Simulation summary

CaCo₂B₂N (space group #139), (100) surface, film thickness 3.4 Å
functional: r2SCAN+rVV10
surface energy σ: 2.26 J m⁻²

Nb₄B₂SnS (space group #187)
functional: HSE
average DOS within approximately ±0.2 eV of the Fermi level: 0.315 states/eV per atom

ordered Sn₀.₅Ge₀.₅Bi₂Se₄ (space group #8)
functional: vdW-DF2
ΔE_f: -0.37 eV per atom

MgCdZnSe₃ (space group #156), neutral vacant Zn site (VZn), pure-element reservoirs, 54-atom supercell
functional: optPBE-vdW
remark: doubtful: it includes the strain energy of another functional's geometry
energy of formation: 3.16 eV

RaCd₂As₂ (space group #164), (112̄0) surface, film thickness 9.1 Å
functional: HSE
calculated minimum direct band gap: 0.910 eV

V₆PtNi (space group #200), neutral vacant Pt site (Va_Pt), pure-element reservoirs, 32-atom supercell
functional: r²SCAN
energy of formation: 4.96 eV

Hf3TaS4Se4 (space group Cm), neutral Se-on-S antisite (site 2 of 4), 24-atom cell, from the pure elements
functional: rev-vdW-DF2
remark: doubtful: it includes the strain energy of another functional's geometry
energy of formation: 0.62 eV

Mg₁₄YSn (space group #187), neutral vacant Mg site (VMg) (next to 10 Mg and 2 Y), pure-element reservoirs, 32-atom supercell
functional: DFT-LDA
remark: doubtful: it includes the strain energy of another functional's geometry
energy of formation: 1.38 eV

FeNi₂S₄ (space group #141), neutral vacant S site (VS), pure-element reservoirs, 28-atom supercell
functional: r²SCAN
remark: doubtful
energy of formation: -0.22 eV

MgIrP (space group #189)
functional: GGA-PBEsol
ΔE_f: -0.64 eV per atom

Pt₅Al (space group #123), (101) surface, film thickness 10.8 Å
functional: HSE
work function φ: 5.29 eV

Ca₃NbVO₈ (space group #8)
functional: HSE06+BSE
binding energy of the lowest zero-momentum exciton: 1.989 eV
first bright exciton energy E_X: 3.622 eV
BSE refractive index at 589 nm: 2.008

Al₆C₃N₂ (space group #166), Si substitutional on Al (SiAl) (next to 1 C and 3 N), 1-in-24 replacement
functional: GGA-PBEsol
remark: doubtful
net spin magnetisation per cell: 0.125 μB
largest on-site spin moment: 0.003 μB

Rh₂Pt₇ (space group #162), (101̄0) surface, film thickness 16.5 Å
functional: optB88-vdW
remark: doubtful: it includes the strain energy of another functional's geometry
surface energy σ: 2.37 J m⁻²

Ag₂O₃ (space group #43), (110) surface, film thickness 16.2 Å
functional: TM
calculated minimum direct band gap: 0.183 eV

HfS₃ (space group #11), Al substitutional on S (AlS) (site 2 of 3), 1-in-24 replacement
functional: r2SCAN+SOC
remark: doubtful: it includes the strain energy of another functional's geometry
substitution energy E_sub: 0.59 eV

ZrNb4Mn5 (space group P4/mmm)
functional: r²SCAN
remark: without LO-TO splitting
highest phonon wavenumber at q = 0 (without LO–TO splitting): 312 cm-1

Zr₃MoSi₂ (space group #26), Mn substitutional on Mo (MnMo), 1-in-4 replacement
functional: DFT-LDA
remark: doubtful: it includes the strain energy of another functional's geometry
substitution energy E_sub: 1.18 eV

CoTi₂Si₂ (space group #127), neutral vacant Si site (VSi), 30-atom supercell
functional: r2SCAN+rVV10
average DOS within approximately ±0.4 eV of the Fermi level: 0.569 states/eV per atom

YCuS₂ (space group #62)
functional: SOGGA
remark: doubtful: it includes the strain energy of another functional's geometry
ΔE_f: -1.38 eV per atom

Nb2CN (space group P-6m2), neutral N-on-C antisite, 32-atom cell, from the pure elements
functional: PBEsol+D3(BJ)-ATM
energy of formation: -1.73 eV

La₈SbAs₄S₃ (space group #166)
functional: r²SCAN
crystallographic density D_x: 5.842 g cm⁻³
mean nearest-neighbor separation: 3.044 Å
lattice parameter a: 8.686 Å
cell length c: 21.26 Å
mean bond length at the As site for 6-fold coordination: 3.053 Å
mean bond length at the Sb site for 6-fold coordination: 3.135 Å

ZrTa3C4 (space group R-3m)
functional: r²SCAN
lattice parameter a: 3.196 Å
cell length c: 31.38 Å

Cs₂MoBr₆ (space group #225), Al substitutional on Mo (AlMo), 1-in-4 replacement
functional: PBEsol+DMFT
largest long-lived d-shell local moment in the paramagnetic state: 1.644 μB
largest unscreened (instantaneous) d-shell local moment: 2.178 μB

Cu₂TeCl₆ (space group #148)
functional: SevenNet-0+D3(BJ) (machine-learned potential)
remark: without LO-TO splitting
highest phonon wavenumber at q = 0 (without LO–TO splitting): 255 cm-1

hexagonal TiB₂
functional: r²SCAN
lattice parameter a: 3.025 Å
cell length c: 3.222 Å
measured: a = 3.026 Å (hexagonal)

Ti₃InAl₂ (space group #123), (110) surface, film thickness 6.1 Å
functional: GGA-PBEsol
work function φ: 4.15 eV

ordered Cs₁.₅Rb₀.₅Cd₂OSe₂ (space group #1)
functional: SevenNet-0 (machine-learned potential)
transverse elastic wave velocity in the polycrystal: 1.428 km s⁻¹
Debye temperature from elastic wave velocities: 151.3 K

TaNb5As2P4 (space group Cm), neutral Ta-on-Nb antisite (site 4 of 5), 36-atom cell, from the pure elements
functional: r2SCAN+SOC
remark: doubtful: it includes the strain energy of another functional's geometry
energy of formation: 0.23 eV

ScHOSe (space group #11)
functional: HSE
lattice parameter a: 5.438 Å
unit-cell parameter b: 3.745 Å
cell length c: 6.164 Å
crystallographic density D_x: 4.077 g cm⁻³
mean nearest-neighbor separation: 1.697 Å
mean bond length at the Sc site for 3-fold coordination: 2.205 Å

Ag2SnTiS4 (space group Pmn21)
functional: DFT-LDA
average volume per atom: 22.4 A^3/atom

TiNbWAl (space group #99), (110) surface, film thickness 11.5 Å
functional: r2SCAN+D3(BJ)-ATM
surface energy σ: 2.64 J m⁻²